First-principles data

amorphous phase of Si₄O₅N₂, one CO2 molecule, at one cell's bottleneck, in a ring of 8 Si, 4 N and 4 O atoms, centred 1.93 Å from the nearest atom of the undisturbed glass, closest contact C to O 2.29 Å
functional: transition-state theory on r²SCAN+rVV10
remark: not checked against measurements; a learned potential made the glass; for the intact gas, which may also react with the glass; uncertain by an order of magnitude or more; a real film may be far more permeable
log10 of the permeability in mol/(m s Pa) (that cell's, dilute gas, 25 °C): -63.5
log10 of the permeability in mol/(m s Pa) (that cell's, dilute gas, 200 °C): -46.1
log10 of the permeability in mol/(m s Pa) (that cell's, dilute gas, 400 °C): -37.3
log10 of the permeability in mol/(m s Pa) (that cell's, dilute gas, 900 °C): -28.2

(101̄4) MgCl₂ surface, ligand transfer Cl* + H(Me2amd) → Me2amd* + HCl (Me2amd = N,N'-dimethylacetamidinate), which hands Me2amd to a top Mg atom (originally bonded to 5 Cl), 1.56 nm² cell
functional: r²SCAN+rVV10
remark: the product has a lower form
zero-point correction to the reaction energy (from the separated reactants to the separated products): -0.12 eV

peroxide O-O dimer (self-trapped holes, defect charge +2) in amorphous In-Ga-O (1:1 In:Ga), on atoms within a few Å of an O site at the top of the valence band, originally bonded to Ga at 1.88 Å, In at 2.06 Å, In at 2.08 Å
functional: HSE
remark: a learned potential made the glass; not checked against measurements, and a related check on crystals missed; a single hole may be bound too weakly; one site in one model
effective correlation energy U: -0.08 eV

m-ZrO₂ (011) slab in vacuum (P21/c, 12 cation layers), bare
functional: r²SCAN on r²SCAN+rVV10 geometries
remark: not checked against measurements
surface energy (mean of both faces): 1.59 J/m²
energy relative to the bulk monoclinic (P21/c) phase: 313.5 meV per cation
magnitude of the difference between its faces' vacuum levels: 0.00 eV

CoSi₂ (cobalt disilicide), [112̄]-oriented open step edge on the (111) face, fluorite structure, unreconstructed, terrace ending in a whole Si-Co-Si layer, one layer high, from the vicinal (153) surface with terraces 5.6 Å wide, second lowest-energy edge termination in PBEsol at midway chemical potentials, whose least coordinated atom is Si with 5 neighbours, stoichiometric
functional: r²SCAN+rVV10 on rescaled PBEsol geometries
remark: this method missed its lab check
step formation energy per period: 1915 meV
step formation energy per length: 294.7 meV/Å

Sr-substituted m-phase ZrO₂ (P21/c) with a Sr cation fraction of 3.12% and a compensating O-vacancy fraction of 1.56%, clamped to the polar phase's (111) plane at +3% biaxial strain, in its own lowest orientation, one quasi-random Zr31SrO63 cell
functional: HSE06 on r²SCAN+rVV10 geometries
remark: not checked against measurements
calculated band gap (counting any defect levels): 5.14 eV

a-Al₂O₃ with a surface OH coverage of 7.2 per nm², reaction O-H* + AlMe3 → O-AlMe2* + CH4 (AlMe3 = trimethylaluminium), 1.11 nm² cell, gas at 10 Pa
functional: transition-state theory on optB88-vdW//r²SCAN+rVV10
remark: r2SCAN+rVV10 missed its lab check on sticking probabilities; a lower path may exist; includes a surface proton's move; one patch of a glass that a learned potential made; the slab has a lower form
Arrhenius activation energy of the reaction from the adsorbed state (250 °C): 0.19 eV
log10 of the rate constant of the reaction from the adsorbed state in s⁻¹ (250 °C): 11.0

adsorbed HfF₄ on the hydroxylated (1̄11) surface of monoclinic HfO₂, with 2.3 terminal and 2.3 bridging OH groups per nm², coverage 0.76 per nm², intact
functional: r²SCAN+rVV10
net Bader charge on the adsorbate: -0.12 e
vacuum level shift on adsorption: 0.80 eV

gaseous VO(OiPr)2, name: diisopropoxooxovanadium
functional: binary-encounter-Bethe (BEB) theory on Hartree-Fock orbitals with an ωB97M-V threshold
remark: not checked against measurements; Hartree-Fock's electronic state may differ from DFT's
peak total electron-impact ionization cross section: 22.3 Å²
electron energy at the peak of the ionization cross section: 85 eV

gaseous methoxo(methyl)bis(methylcyclopentadienyl)zirconium (Zr(MeCp)2Me(OMe)), O atom (bonded to C and Zr), isolated molecule
functional: RPBE ΔSCF on r²SCAN+rVV10 geometries
remark: its lab check passed, but lacked some of these elements
core-level O 1s binding energy (from the vacuum level, calibrated to one measured line): 536.26 eV
core-level O 1s binding-energy shift (relative to O bonded to 2 H in gaseous H2O): -3.64 eV

SrTiO₃ (perovskite, 4 f.u.) with Ti-for-Sr substitution (×1) and Sr vacancy (×1), lowest arrangement found, stress-free, space group P1, pseudocubic axes a ≤ b ≤ c
functional: PBEsol on r²SCAN+rVV10 geometries
remark: not checked against measurements
mean Born effective charge of Sr along a: 2.54 e
mean Born effective charge of Sr along b: 2.58 e
mean Born effective charge of Sr along c: 2.55 e
mean Born effective charge of Ti along a: 5.68 e
mean Born effective charge of Ti along b: 5.52 e
mean Born effective charge of Ti along c: 4.83 e

Ru self-diffusion along the Σ7 (21-30)[0001] symmetric tilt grain boundary in hcp Ru
functional: RPBE
remark: the same calculation in r2SCAN missed its lab check
activation energy including any defect formation (along [0001]): 1.99 eV
activation energy including any defect formation (along [4-510]): 2.99 eV

fluorine substituting for oxygen in amorphous indium zinc oxide with In:Zn = 1:1, at an O site originally bonded to Zn at 1.97 Å, Zn at 1.98 Å, Zn at 2.02 Å, In at 2.21 Å
functional: HSE06 (relaxed in HSE06)
remark: a learned potential made the glass; not checked against measurements; one site in one model
reaction energy of filling the O vacancy (negative if favourable) (from ½F2, charge 0 when empty and +1 when filled, Fermi level at the conduction band minimum): -5.28 eV
reaction energy of filling the O vacancy (negative if favourable) (from ½F2, charge +2 when empty and +1 when filled, Fermi level at the conduction band minimum): -4.39 eV

wurtzite gallium nitride, Ru_Ga, net spin 0 μB at charge +1 and 1 μB at charge 0
functional: DD-r²SCAN
remark: such values missed their lab check
emission width at 0 K (hole capture at charge 0): 0.45 eV

ScAl7N8 (Cm), interstitial Mo, an ordered alloy
functional: HSE
remark: a lower state may be missing; less sure for a partly filled d or f shell; an unsure finite-size correction; a charge may not be stable; the host's gap may be too narrow; this method missed its lab check
transition level above valence band (+5/+4): 0.81 eV
transition level below conduction band (+5/+4): 4.57 eV

Co(0001) + adatom, reaction Co* + Htfac(g) → Co(tfac)* + 0.5 H2(g) (tfac = trifluoroacetylacetonate) at the added Co atom (originally bonded to 3 Co), 1.31 nm² cell
functional: r²SCAN+rVV10
remark: not checked against measurements
reaction energy of the ligand's uptake: -1.99 eV

gas-phase reaction RuI(CO)₃⁻ → Ru(CO)₃ + I⁻
functional: ωB97M-V//ωB97X-D3(BJ)
remark: not checked against measurements; unsure, as CCSD(T) disagrees
dissociation energy at 0 K: 2.30 eV

aqueous conversion of [Y(C3H2O4)(H2O)5]⁺ (capped trigonal prismatic, singlet, ligand bound by 2 carboxyl O) to [Y(C3H2O4)(H2O)8]⁺ (tricapped trigonal prismatic, singlet, ligand bound by 1 carboxyl O), balanced by liquid water; ligand, in any protonation state: malonate
functional: PBE0-D3(BJ)/SMD//B3LYP-D4 with no outer waters
remark: not checked against measurements
standard Gibbs energy change at 25 °C: 39.1 kJ/mol

elementary step Al(N(CH₃)₂)3* + RuCl₂(CO)₃* → Al(N(CH₃)₂)3Cl* + RuCl(CO)₃* over RuAl(100) with Al termination
functional: harmonic transition-state theory on rev-vdW-DF2
remark: this method missed its lab check on barriers; close to its periodic image, so may depend on the cell's size; further bonds break past the saddle
log10 of the forward rate constant in s⁻¹ (200 °C, per site at unit coverages): 0.4
log10 of the forward rate constant in s⁻¹ (300 °C, per site at unit coverages): 2.3
log10 of the forward rate constant in s⁻¹ (400 °C, per site at unit coverages): 3.7
log10 of the backward rate constant in s⁻¹ (300 °C, per site at unit coverages): -3.4

gaseous trimethoxyborane (B(OMe)3), C atom (bonded to 3 H and O; one of 3 alike), isolated molecule
functional: PBEsol ΔSCF on r²SCAN+rVV10 geometries
core-level C 1s binding energy (from the vacuum level, calibrated to one measured line): 292.17 eV
core-level C 1s binding-energy shift (relative to C bonded to 4 H in gaseous CH4): 1.33 eV

reaction MoO2(acac)2* + O* → MoO2(CH3C(O)CC(CH3)O)(acac)* + OH* on Mo(110), acac: acetylacetonate
functional: harmonic transition-state theory on RPBE//rev-vdW-DF2
remark: close to its periodic image, so may depend on the cell's size
log10 of the backward rate constant in s⁻¹ (300 °C, per site at unit coverages): 13.1

one rhodium atom replacing aluminum in the uppermost plane of the aluminum-terminated (001) face of theta-CuAl₂, Rh relaxes off the site
functional: rev-vdW-DF2
height of Rh above the clean surface's top atoms: -0.45 Å
displacement of Rh from the lattice site: 1.00 Å
distance from Rh to the nearest Al: 2.41 Å
distance from Rh to the nearest Cu: 2.73 Å
Bader charge of Rh: -2.07 e
largest displacement of a host atom: 0.65 Å

RhF6 adsorbed on Al/Rh-terminated RhAl(110)
functional: detailed balance with unit sticking on r²SCAN+rVV10//rev-vdW-DF2
remark: the same calculation in rev-vdW-DF2 missed its lab check on binding energies; some starts fell apart, so it may be short-lived
log10 of the desorption rate constant in s⁻¹ (200 °C): -47.8
log10 of the desorption rate constant in s⁻¹ (300 °C): -36.8
log10 of the desorption rate constant in s⁻¹ (400 °C): -29.1

InGaZnO₄ in a low-density amorphous state at 5.53 g/cm³, Ga atom (bonded to 4 O at 1.81 to 1.88 Å), defect-free, quenched sample 6
functional: HSE06 on r²SCAN geometries
remark: such values missed their lab check; a learned potential made the glass; the sign means little, as η is near 1
quadrupole coupling C_Q of ⁷¹Ga: 7.9 MHz